Computed values

## Cu in Fm-3m, O trapped at a vacancy, vacancies in thermal equilibrium, H2O and H2 partial pressures of 1 bar each, neglecting compound formation
DFT-r2SCAN results
remark: not checked against measurements
log10 of the solubility in O atoms per host atom (100 °C): -36.1
log10 of the solubility in O atoms per host atom (400 °C): -20.4
log10 of the solubility in O atoms per host atom (800 °C): -12.9

## otherwise H-covered Si(001)-2×1, band of the twist of SiH2 bonded to Cl and Si (one mode per cell) at the reacting site after the step SiH2Cl2(g) → SiH2Cl* + Cl* (at the two atoms of one dimer (bare Si and bare Si)), 2.4 nm² cell
DFT-PBEsol results
remark: the product may have lower forms
harmonic wavenumber: 653 cm-1

## AlN(10-10) with NH2 and H coadsorbed one per site on all first-layer Al and N atoms respectively, band of the symmetric N-H stretch of NH2 bonded to Al and Hf (one mode per cell) at the reacting site after the step N-H* + HfCl4 → N-HfCl3* + HCl, cell area 0.9 nm²
DFT-PBEsol results
remark: not checked against measurements; the product may have lower forms
infrared intensity (per cell, field normal to the surface): 2.3 km/mol

## InP (F-43m) with Ge on 3.12% of the P sites (6.1×10²⁰ cm⁻³), periodic array of neutral dopants, at the undoped r2SCAN+rVV10 lattice, no spin-orbit coupling
HSE06 on r2SCAN geometries results
remark: this method missed its lab check
theoretical change in the band gap on doping (between the host-like band edges): -0.135 eV

## reaction Co(iPr-amd)* + H* → Co* + HiPr-amd* on Si-terminated CoSi2(111), HiPr-amd: N,N'-diisopropylacetamidine, iPr-amd: N,N'-diisopropylacetamidinate
r2SCAN+rVV10//rev-vdW-DF2 results
remark: this method puts whole depositions too far uphill
reaction energy (each species adsorbed separately): 0.39 eV

## rutile TiO2 in P42/mnm, interstitial H next to interstitial H, charge +2
DFT-r2SCAN results
Bader charge of O (one atom 2.6 Å from the defect's centre): -1.17 e
Bader charge of Ti (one atom 2.7 Å from the defect's centre): 2.34 e
Bader charge of O (one atom 2.8 Å from the defect's centre): -1.17 e
Bader charge of O (one atom 3.1 Å from the defect's centre): -1.18 e
Bader charge of O (one atom 3.3 Å from the defect's centre): -1.17 e
Bader charge of O (one atom 3.4 Å from the defect's centre): -1.17 e

## Al2SbAs in P-4m2, magnesium interstitial defect (Mg_i), atomically ordered alloy
r2SCAN+rVV10 results
Bader charge of the Mg atom (defect charge +2): 1.64 e
Bader charge of the Mg atom (defect charge +1): 1.59 e

## AlBr adsorbate on Mo(111)
optB88-vdW//rev-vdW-DF2 results
remark: the same calculation in rev-vdW-DF2 missed its lab check on binding energies; some starts fell apart, so it may be short-lived
harmonic free energy of adsorption at 10 Pa (200 °C): -2.30 eV
harmonic free energy of adsorption at 10 Pa (300 °C): -2.06 eV
harmonic free energy of adsorption at 10 Pa (400 °C): -1.82 eV